Calculated properties

At the DFT-PBEsol level, CaF2 (Fm-3m) (+1% uniaxial strain along [111]) shows an electron effective mass of 0.55 m_e.
According to DFT-r2SCAN, Ba2IrCuO6 (I4/m) (+1% biaxial strain in the (100) plane) has a spin polarisation near the Fermi level of 38.28 %.
At the DFT-r2SCAN level, Nb₄Mn intermetallic (I4/m) (in the unit cell of V₄Mn) shows a density of states within about 0.2 eV of the Fermi level of 0.598 states/eV per atom.
According to DFT-r2SCAN, RuNi₈ intermetallic (I4/mmm) has a magnetic moment of 0.83 μB/atom.
According to WC, CdScPdNi intermetallic (F-43m) has a lowest optical phonon at the zone centre (negative if imaginary) of 130.1 cm⁻¹.
According to DD-r²SCANH, Ag1 Al1 Br3 I1 (P1) has a calculated band gap of 5.55 eV.
According to WC, Cs3 F1 S1 (Pm-3m) (remark: without LO-TO splitting) has a highest zone-center phonon of 205 cm-1.
At the DFT (LDA) level, H2 La2 S1 Te1 (P-3m1) shows a formation energy of -1.57 eV/atom.
At the OFR2 level, Fe2Cu3Ge (P63/mmc) shows a magnetic moment of 0.88 μB/atom.
According to DFT-r2SCAN, Ca₂BiInS₅ (calcium bismuth indium sulfide) (Cmc2₁) has a formation energy of -1.35 eV/atom.
According to DFT (LDA), K2BiRuO6 (Fm-3m) has a magnetic moment of 0.00 μB/atom.
According to DFT-HSE06, SrAu3Ga (P4/nmm) has a calculated band gap of 0.00 eV.